Calculated properties

RuAsTe in P2_1/c / r2SCAN meta-GGA / G 92.6 GPa / Young's modulus 225 GPa / Poisson's ratio 0.21 / density 8.43 g cm⁻³ / K 130 GPa / A^U 0.35; vs observed: density 8.58 g/cm³ (arsenopyrite type, 298 K, X-ray density)